Calculated properties

Calculations on ZnRhY (P6̄2m) with DFT-r2SCAN yield a hyperbolic bandwidth of 0.00 eV and a mean interband ε″ (800–2500 nm) of 43. Calculations on Y2InSbO7 (Imma) with DFT-r2SCAN yield an avg. Bader charge (Y) of 2.28 e, an avg. Bader charge (In) of 1.98 e, an avg. Bader charge (Sb) of 3.08 e and an avg. Bader charge (O) of -1.38 e. With r²SCAN+rVV10, we obtain for Zr₂CrIn₂Se₆ (C2/m) an average Bader volume per In atom of 27.2 Å3, an average Bader volume per Cr atom of 12.0 Å3, an average Bader volume per Zr atom of 13.6 Å3 and an average Bader volume per Se atom of 31.2 Å3. Calculations on RhBaO₂ (Cmcm) with DFT-r2SCAN yield a net magnetization of 0.00 Bohr magnetons per atom. With DFT-r2SCAN, we obtain for Ga₄V₅ (I4/mmm) an electric field gradient Vzz at Ga of -6.72 ×10²¹ V/m², an asymmetry parameter of the electric field gradient at Ga of 0.58, a size of the Ga NMR quadrupolar coupling CQ of 27.8 MHz and a highest NQR transition frequency for Ga of 14.7 MHz. With r²SCAN+U, we obtain for Pb₂MnHF₁₀ (P1̄) a net magnetization of 0.00 Bohr magnetons per atom. Calculations on C₁₀H₁₁BrO₃ (Cc) with r²SCAN+rVV10 yield an electron effective mass along a direction 6° from [001] of 8.9 m₀ and an effective mass of electrons at an angle of 6° to the normal of the (100) plane of 27 m₀. Calculations on SiPN₃ (P2₁) with r²SCAN shifted to the HSE06 gap yield a n∞ of 1.94, an electronic part of the relative permittivity (εel) of 3.77, a RI at 589 nm of 1.97, an optical birefringence (λ → ∞) of 0.096, a double refraction for 589 nm light of 0.107 and an Abbe's number of 48. Calculations on AuCs₂ICl₆ (I4/mmm) with DFT-HSE06 yield a theoretical minimum direct energy gap of 0.83 eV, a theoretical SOC-corrected band gap of 0.45 eV and a theoretical spin-orbit-corrected direct band-gap energy of 0.55 eV. Calculations on Y4As3 (R-3m) with r²SCAN+rVV10 yield an avg. Bader charge (Y) of 1.45 e and an avg. Bader charge (As) of -1.94 e. Calculations on ZrTl₂I₂Cl₄ (C2/m) with r²SCAN+rVV10 yield a ΔEf of -1.52 eV per atom. With r²SCAN+rVV10, we obtain for PbH₄Se (Cmcm) a theoretical minimum direct energy gap of 2.59 eV and a theoretical SOC-corrected band gap of 1.86 eV. Calculations on InPtTe₄ (C2/m) with r²SCAN+rVV10 yield a band center ε_5s − EF of occupied Te states of -11.43 eV, a 5p-projected electron count per Te site in the occupied bands of 4.1 and a band center ε_5p − EF of occupied Te states of -3.17 eV. With DFT-r2SCAN, we obtain for TiFe12 (I4/mmm) a magnetization of 2.13 T and a spin polarisation at the Fermi level of -42 %. With r²SCAN+rVV10 shifted to the HSE06 gap, we obtain for PuBaCl₆ (R3̄) a no(589 nm) of 1.80 and a refractive index nc at 589 nm of 1.84. With DFT-r2SCAN, we obtain for Y₄PS₃ (I4/mmm) a shear modulus of 57.3 GPa, an E of 143 GPa, a lateral contraction ratio ν of 0.25, a crystallographic density Dx of 4.65 g/cm3, a hydrostatic bulk modulus of 96.3 GPa and a universal anisotropy factor AU of 1.2.